crystal & symmetry & functional & DOS(EF) [per eV per atom] \\
\hline
YAg3Ti4O12 & Im-3 & r2SCAN meta-GGA & 0.24 \\